Calculated properties

compound & space group & system & functional & remark & result \\
\hline
platinum & Fm-3m, cubic & substitutional Fe solute on the Pt site at a coherent (111) twin boundary & r2SCAN meta-GGA & - & Bader charge of Fe (on the site nearest the fault plane) 1.06 e; distance from Fe to its nearest atom (on the site nearest the fault plane) 2.744 Å; Bader charge of Fe (far from the fault) 1.06 e; distance from Fe to its nearest atom (far from the fault) 2.732 Å; relaxation volume (far from the fault) -2.2 Å³ \\
Al-site Ga near the a-Al2O3/a-InGa3Zn2O8 interface & - & 1.2 Å into the amorphous Al2O3 from interface 2, at a site bonded to 4 O & HSE06 hybrid DFT & one site in one model; shallow levels aren't counted; includes a wider rearrangement of the stack & stable charge across the gap of amorphous InGa3Zn2O8 0.00 e \\
monoclinic zirconium oxide & - & antimony incorporated on the zirconium sublattice, net spin 1 μB at charge 0 and 0 μB at charge -1 & HSE06 + one-dimensional multiphonon theory & one charge is never the lowest (negative U); the host also self-traps holes; other routes probably dominate; such values missed their lab check badly, and real capture can be far faster & direct multiphonon capture cross-section at 300 K (hole capture at charge -1) 6e-22 cm²; direct multiphonon capture cross-section at 150 K (hole capture at charge -1) 1.7e-22 cm²; direct multiphonon capture cross-section at 450 K (hole capture at charge -1) 3.7e-21 cm²; direct multiphonon capture coefficient at 300 K (hole capture at charge -1) 3.9e-15 cm³/s; activation energy of the capture cross-section near 300 K (hole capture at charge -1) 0.09 eV \\
surface reaction CH3OH_ads → CH2OH_ads + H_ads on Mo(321) with 6.3 × 10¹⁴ cm⁻² of preadsorbed Br & - & 1.11 nm² cell & RPBE//rev-vdW-DF2 & not checked against measurements; the layer rearranges into a higher form than its reference, and a lower one may exist & reaction energy (each species adsorbed separately) 0.31 eV \\